Calculated properties

A H_{i} center in c-boron nitride (N↑ − N↓ equivalent to 1 μB at q = 0 and 0 μB at q = -1, higher-lying local minimum at q = 0) was studied in HISS (remark: such barriers missed their lab check, and real ones can be far lower), where its E_b,n (classical, CC diagram, q = 0 before capture) equals 0.89 eV, its Marcus barrier for electron capture in charge state 0 equals 0.06 eV and its hole capture barrier from Marcus theory (initial charge state -1) equals 0.90 eV. Within DD-r2SCAN, a Pd_{Ti} center in rutile titanium dioxide (space group P42/mnm) (spin-polarized, total moment 0 μB at charge state 0 and 1 μB at charge state -1) (remark: depends on the cell's size; from an extrapolated curve; such barriers missed their lab check, and real ones can be far lower) is found to have an E_b,n (classical, CC diagram, q = 0 before capture) of 0.17 eV. Within r2SCAN meta-GGA, the H_{i}-O_{i} complex in beta-gallium oxide (spin-polarized, total moment 1 μB at charge state +2 and 0 μB at charge state +1) (remark: the pair isn't bound at some charges; such barriers missed their lab check, and real ones can be far lower) is found to have an E_b,n (classical, CC diagram, q = +2 before capture) of 0.37 eV. The Ba_{Hf}-Va_{O} complex in monoclinic hafnium oxide (space group P21/c) (O site type: 3 × Hf at mean 2.08 Å, spin polarization 0 μB at q = +2 and 1 μB at q = +1) was studied in HSE06 hybrid DFT (remark: one charge is never the lowest (negative U); one vibration describes it poorly; from an extrapolated curve; such barriers missed their lab check, and real ones can be far lower), where its E_b,n (classical, CC diagram, q = +2 before capture) equals 0.00 eV and its Marcus barrier for electron capture in charge state +2 equals 0.05 eV. C on O's site in monoclinic ZrO2 (space group P21/c) (on the O site with 3 Zr neighbours at a mean 2.09 Å, net spin 1 μB at charge +5 and 0 μB at charge +4, in a metastable form at charge +4) was studied in r2SCAN meta-GGA (remark: it has rearranged away from the named sites; one charge is never the lowest (negative U); the host also self-traps holes; such barriers missed their lab check, and real ones can be far lower), where its classical hole capture barrier at charge +4 from the configuration coordinate diagram equals 0.01 eV and its hole capture barrier from Marcus theory (initial charge state +4) equals 0.02 eV. Within HISS, the S_{Si}-Te_{Si} complex in diamond cubic silicon (spin-polarized, total moment 1 μB at charge state +1 and 0 μB at charge state 0) (remark: depends on the cell's size; from an extrapolated curve; such barriers missed their lab check, and real ones can be far lower) is found to have an E_b,n (classical, CC diagram, q = +1 before capture) of 0.16 eV. Within r2SCAN meta-GGA, Mg on Si's site next to a vacancy of O in α-quartz SiO2 (space group P3221) (net spin 0 μB at charge 0 and 1 μB at charge -1, in a metastable form at charge 0) (remark: it has rearranged away from the named sites; the carrier changes its orbital on the way; one vibration describes it poorly; from an extrapolated curve; such barriers missed their lab check, and real ones can be far lower) is found to have an E_b,n (classical, CC diagram, q = 0 before capture) of 0.02 eV. Within HISS, an Os_{Mg} center in magnesium oxide (MgO) (space group Fm-3m) (spin-polarized, total moment 2 μB at charge state +2 and 1 μB at charge state +1) (remark: the carrier changes its orbital on the way; from an extrapolated curve; such barriers missed their lab check, and real ones can be far lower) is found to have a classical hole capture barrier at charge +1 from the configuration coordinate diagram of 0.64 eV. A Ti_{Hf} center in HZO (HfZrO4) (space group Pc) (spin-polarized, total moment 1 μB at charge state -1 and 2 μB at charge state -2) was studied in HISS (remark: such barriers missed their lab check, and real ones can be far lower), where its E_b,n (classical, CC diagram, q = -1 before capture) equals 0.01 eV and its Marcus barrier for electron capture in charge state -1 equals 0.01 eV. A N_{i} center in wurtzite aluminum nitride (space group P63mc) (spin-polarized, total moment 1 μB at charge state 0 and 0 μB at charge state -1) was studied in DD-r2SCAN (remark: from an extrapolated curve; such barriers missed their lab check, and real ones can be far lower), where its classical hole capture barrier at charge -1 from the configuration coordinate diagram equals 1.91 eV. Within HISS, a Sr_{La} center in rhombohedral lanthanum aluminate (spin-polarized, total moment 2 μB at charge state +1 and 1 μB at charge state 0) (remark: from an extrapolated curve; such barriers missed their lab check, and real ones can be far lower) is found to have a classical hole capture barrier at charge 0 from the configuration coordinate diagram of 0.11 eV and a hole capture barrier from Marcus theory (initial charge state 0) of 0.12 eV. Within DD-r2SCAN, the H_{i}-N_{i} complex in wurtzite gallium nitride (spin-polarized, total moment 1 μB at charge state +1 and 0 μB at charge state 0) (remark: from an extrapolated curve; such barriers missed their lab check, and real ones can be far lower) is found to have a classical hole capture barrier at charge 0 from the configuration coordinate diagram of 0.27 eV. A Pt_{Al} center in corundum (alumina) (spin-polarized, total moment 0 μB at charge state +1 and 1 μB at charge state 0) was studied in HSE06 hybrid DFT (remark: from an extrapolated curve; such barriers missed their lab check, and real ones can be far lower), where its E_b,n (classical, CC diagram, q = +1 before capture) equals 0.91 eV. A Ta_{Ga} center in cubic gallium phosphide (spin-polarized, total moment 0 μB at charge state +2 and 1 μB at charge state +1) was studied in HSE06 hybrid DFT (remark: such barriers missed their lab check, and real ones can be far lower), where its classical hole capture barrier at charge +1 from the configuration coordinate diagram equals 0.06 eV and its hole capture barrier from Marcus theory (initial charge state +1) equals 0.06 eV. Within HSE06 hybrid DFT, C on Si's site next to interstitial F in 4H-SiC (space group P63mc) (on the hexagonal site of Si, net spin 1 μB at charge 0 and 0 μB at charge -1, in a metastable form at charge -1) (remark: one charge is never the lowest (negative U); the pair isn't bound at some charges; from an extrapolated curve; such barriers missed their lab check, and real ones can be far lower) is found to have a classical hole capture barrier at charge -1 from the configuration coordinate diagram of 0.78 eV. The Ga_{Ge}-S_{Ge} complex in diamond-cubic germanium (spin-polarized, total moment 1 μB at charge state 0 and 0 μB at charge state -1) was studied in HISS (remark: it has rearranged away from the named sites; one vibration describes it poorly; from an extrapolated curve; such barriers missed their lab check, and real ones can be far lower), where its classical hole capture barrier at charge -1 from the configuration coordinate diagram equals 0.04 eV. A F_{i} center in bixbyite indium oxide (spin-polarized, total moment 2 μB at charge state +1 and 1 μB at charge state 0) was studied in HSE06 hybrid DFT (remark: the same atoms are lower as another defect; the host also self-traps holes; from an extrapolated curve; such barriers missed their lab check, and real ones can be far lower), where its classical hole capture barrier at charge 0 from the configuration coordinate diagram equals 0.08 eV and its hole capture barrier from Marcus theory (initial charge state 0) equals 0.10 eV. Within HSE06 hybrid DFT, a Ru_{Zn} center in wurtzite zinc oxide (spin-polarized, total moment 5 μB at charge state +1 and 4 μB at charge state 0) (remark: such barriers missed their lab check, and real ones can be far lower) is found to have an E_b,n (classical, CC diagram, q = +1 before capture) of 0.08 eV, a Marcus barrier for electron capture in charge state +1 of 0.08 eV, a classical hole capture barrier at charge 0 from the configuration coordinate diagram of 0.59 eV and a hole capture barrier from Marcus theory (initial charge state 0) of 0.58 eV. A vacancy of Al in zinc-blende AlAs (space group F-43m) (net spin 2 μB at charge +1 and 3 μB at charge 0, in a metastable form at charge +1) was studied in HSE06 hybrid DFT (remark: the same atoms are lower as another defect; may be a broken-symmetry spin state; the spin is unsure; such barriers missed their lab check, and real ones can be far lower), where its classical hole capture barrier at charge 0 from the configuration coordinate diagram equals 0.04 eV and its hole capture barrier from Marcus theory (initial charge state 0) equals 0.03 eV. A Fe_{La} center in hexagonal lanthanum oxide (space group P-3m1) (spin-polarized, total moment 6 μB at charge state +1 and 5 μB at charge state 0) was studied in r2SCAN meta-GGA (remark: the spin is unsure; the host also self-traps holes; from an extrapolated curve; such barriers missed their lab check, and real ones can be far lower), where its classical hole capture barrier at charge 0 from the configuration coordinate diagram equals 0.15 eV and its hole capture barrier from Marcus theory (initial charge state 0) equals 0.17 eV. Within DD-r2SCAN, a H_{i} center in zinc-blende ZnS (spin-polarized, total moment 0 μB at charge state +1 and 1 μB at charge state 0) (remark: a lower electronic state was found; one charge is never the lowest (negative U); one vibration describes it poorly; from an extrapolated curve; such barriers missed their lab check, and real ones can be far lower) is found to have an E_b,n (classical, CC diagram, q = +1 before capture) of 0.07 eV. An Au_{Ge} center in tetragonal germanium dioxide (spin-polarized, total moment 1 μB at charge state 0 and 2 μB at charge state -1) was studied in HSE06 hybrid DFT (remark: such barriers missed their lab check, and real ones can be far lower), where its E_b,n (classical, CC diagram, q = 0 before capture) equals 0.00 eV, its Marcus barrier for electron capture in charge state 0 equals 0.00 eV and its hole capture barrier from Marcus theory (initial charge state -1) equals 0.48 eV. Within HSE06 hybrid DFT, the B_{Si}-O_{N} complex in β-silicon nitride (space group P63/m) (3-fold Si-coordinated N site, mean distance 1.74 Å, total magnetic moment 1 μB for q = -1 and 0 μB for q = -2, metastable configuration for q = -2) (remark: one charge is never the lowest (negative U); the pair isn't bound at some charges; from an extrapolated curve; such barriers missed their lab check, and real ones can be far lower) is found to have a classical hole capture barrier at charge -2 from the configuration coordinate diagram of 2.25 eV. A Va_{Sn} center in rutile tin dioxide (spin-polarized, total moment 2 μB at charge state -2 and 1 μB at charge state -3) was studied in HSE06 hybrid DFT (remark: one charge is never the lowest (negative U); the carrier changes its orbital on the way; such barriers missed their lab check, and real ones can be far lower), where its E_b,n (classical, CC diagram, q = -2 before capture) equals 0.08 eV, its Marcus barrier for electron capture in charge state -2 equals 0.05 eV and its hole capture barrier from Marcus theory (initial charge state -3) equals 0.23 eV.